Ta4WRe (P4/mmm, No. 123) was studied in PET-OMat-S (machine-learned potential), where its wavenumber of the lowest-lying optical phonon at the Brillouin zone centre (negative if imaginary) equals 71.69 1/cm.